First-principles data

## Ti2AlC(0001) [P63/mmc]/In2Ge2O7(110) [C2/m] interface
r2SCAN+rVV10 results
remark: this method failed a lab check: work of separation
work of separation: 4.26 J/m²

## Ti2GaN(0001) [P63/mmc]/Pd3S(111) [Cmcm] interface
r2SCAN+rVV10 results
work of separation: 4.67 J/m²
shortest distance across: 2.44 Å
contact potential: 0.18 eV

## VN(100) [Fm-3m]/AlGa3N4(010) [Cm] [wurtzite (11-20)] interface
r2SCAN+rVV10 results
remark: this method failed a lab check: work of separation
work of separation: 1.53 J/m²

## Ag(111) [Fm-3m]/GeSe(100) [Pnma] interface
r2SCAN+rVV10 results
remark: this method failed a lab check: work of separation
work of separation: 0.90 J/m²

## CaO2(001) [I4/mmm]/SrNiF6(11-20) [R-3m] interface
r2SCAN+rVV10 results
work of separation: 0.81 J/m²
shortest distance across: 2.26 Å
interface dipole: -1.89 eV

## Ti2AlN(0001) [P63/mmc]/SnO(001) [P4/nmm] interface
r2SCAN+rVV10 results
remark: this method failed a lab check: work of separation
work of separation: 1.79 J/m²

## Imma MgB7(001) on R-3m Ca2Pt3O8(0001)
r2SCAN+rVV10 results
work of separation: 4.27 J/m²
shortest distance across: 1.41 Å
interface dipole: 0.76 eV

## SrCaSn(100) [Pnma]/InSb(111)A [F-43m] interface
r2SCAN+rVV10 results
work of separation: 0.98 J/m²
shortest distance across: 2.96 Å

## R-3m TlBiS2(01-12) on P63mc ZnS(10-10) [4H polytype]
r2SCAN+rVV10 results
work of separation: 0.59 J/m²
shortest distance across: 2.29 Å
interface dipole: -0.46 eV

## Bi2O2Se(101) [I4/mmm]/SnSe2(0001) [P-3m1] interface
r2SCAN+rVV10 results
work of separation: 0.31 J/m²
shortest distance across: 3.31 Å
interface dipole: -0.86 eV

## CuBSe2(101) [I-42d]/WO3(001) [P4/nmm] interface
r2SCAN+rVV10 results
work of separation: 0.63 J/m²
shortest distance across: 1.91 Å
interface dipole: -1.44 eV

## Li2O(111) [Fm-3m]/TiCoSb(110) [F-43m] interface
r2SCAN+rVV10 results
work of separation: 0.91 J/m²
shortest distance across: 1.89 Å
interface dipole: -2.71 eV

## Rh(111) coating on MnP-structured PdSi(111)
r2SCAN+rVV10 results
remark: this method failed its lab check
work of separation: 4.01 J/m²
work of adhesion (at most twice the metal's surface energy): 4.01 J/m²
contact angle: 60 degrees

## P-6m2 NbN(10-10) on P-3m1 PtTe2(0001)
r2SCAN+rVV10 results
work of separation: 0.50 J/m²
shortest distance across: 3.01 Å
contact potential: 1.07 eV

## ScAl3N4(010) [Cm] [wurtzite (11-20)]/LaYO3(110) [Pnma] interface
r2SCAN+rVV10 results
work of separation: 2.26 J/m²
shortest distance across: 1.78 Å
interface dipole: 1.56 eV

## HfO2(010) [Pbca]/CaCN2(01-12) [R-3m] interface
r2SCAN+rVV10 results
work of separation: 1.30 J/m²
shortest distance across: 2.17 Å
interface dipole: 2.06 eV